We ran r²SCAN on Dy3PbC (Pm-3m, No. 221) and found that its ħω_p is 3.37 eV, its RMS Fermi velocity is 4.99 ×10⁵ m/s and its ρ0 × λ is 21.7 ×10⁻¹⁶ Ω m².

We ran r²SCAN on LiCa2YSe4 (P2/m, No. 10) and found that its ΔHf is -2.11 eV/atom.

We ran r²SCAN on Li5Cu3O6 (P1, No. 1) and found that its atomic volume is 10.3 Å3/atom.

When CsTlSiTe2S (C2/m, No. 12) is calculated with HSE, the calculated minimum direct band gap is 2.46 eV, the calculated electronic band gap Eg with SOC included is 2.21 eV and the calculated direct gap Eg,dir with spin-orbit coupling included is 2.28 eV.

We ran r²SCAN on LiBH4 (Pnma) and found that its Li-site Vzz is 0.032 ×10²¹ V/m², its EFG asymmetry parameter η at the Li site is 0.60, its Li quadrupolar coupling magnitude is 0.031 MHz, its highest Li NQR frequency is 0.016 MHz, its B-site Vzz is 0.123 ×10²¹ V/m² and its EFG asymmetry parameter η at the B site is 0.10.

When C20H36N2O4 (P-1) is calculated with r2SCAN+rVV10, the shortest H–O bond length is 1.02 Å, the shortest C–H bond length is 1.08 Å, the shortest C–O bond length is 1.22 Å and the shortest C–N bond length is 1.33 Å.

We ran r2SCAN+rVV10 on C4H5N9Zn (P21/c, No. 14) and found that its bulk/shear modulus ratio is 2.31, its longitudinal acoustic velocity is 3.52 km/s, its transverse elastic wave velocity vt is 1.84 km/s, its average sound velocity is 2.06 km/s, its ΘD is 278 K and its theoretical minimum κL is 0.82 W m⁻¹ K⁻¹.

When CaMgSe2 (Cmcm, No. 63) is calculated with r2SCAN+rVV10, the hole effective mass along [001] is 0.39 m_0, the a-axis hole effective mass is 0.70 m_0 and the mh* (∥ b) is 1.2 m_0.